PBEsol run on MoVC(100) surface [I-4m2, No. 119], 6.2 Å thick finished: WF = 4.4 eV
PBE run on CaN2, (100)-oriented film, ca. 9 Å thick, outermost calcium exchanged for barium finished: WF = 1.7 eV
PBE run on RuNiGaAl [P4mm], (110) surface, 8.4 Å film finished: WF = 4.8 eV
r2SCAN run on C54-TiSi2(001) surface, 6.4 Å thick finished: WF = 3.8 eV [observed: TiSi2 (Fddd): work function 3.95 eV]
PBE+D3(BJ) run on As4P3I3 [Cm, No. 8], two-dimensional structure, 1L (remark: doubtful) finished: WF = 4.9 eV
MS2 run on trigonal Te [P3121], (0001) surface, 7.9 Å film finished: WF = 4.7 eV [observed: Te (A8, P3121): work function 4.76 eV (photoelectric)]
PBEsol run on Bi3Pt2Sb(0001) surface [R-3, No. 148], 11.9 Å thick finished: WF = 4.1 eV
r2SCAN run on AlGaNi4Re2(100) surface [C2/m, No. 12], 7.1 Å thick finished: WF = 4.7 eV
r2SCAN run on MoPt2-type Pt2V(001) surface, 12.6 Å thick finished: WF = 5.2 eV
AM05 run on Zn3Sc(0001) surface [P63/mmc, No. 194], 6.6 Å thick finished: WF = 3.4 eV
PBEsol run on NbTaAsP(010) surface [Imm2, No. 44], 5.1 Å thick finished: WF = 4.5 eV
PBEsol run on CoCu [Pmmn], (001) surface, 10.0 Å film finished: WF = 4.4 eV
r2SCAN run on Si3C(11-20) surface [R3m, No. 160], 16.5 Å thick finished: WF = 4.8 eV
r2SCAN run on ZrHf2C3(10-10) surface [P-3m1, No. 164], 11.3 Å thick finished: WF = 3.8 eV
SCAN run on Ti2HfN3(10-10) surface [P-3m1, No. 164], 7.9 Å thick finished: WF = 4.1 eV
PBE run on In2Sc3N5(100) surface [C2/m, No. 12], 14.0 Å thick finished: WF = 5.0 eV